Calculated properties

SnGeTe₂ (Pm, monoclinic), (1 0 1̄) surface
functional: DFT (r2SCAN)
surface formation energy: 0.2 J/m2

NiFe₅ (Cmmm, orthorhombic), (1 1 0) surface
functional: r2SCAN+rVV10
surface formation energy: 2.9 J/m2

PtICl (R3̄m, rhombohedral), (314̄2) surface
functional: r2SCAN+rVV10
surface formation energy: 0.1 J/m2

antiperovskite AlTb₃C, (1 1 0) surface
functional: DFT (r2SCAN)
surface formation energy: 1.3 J/m2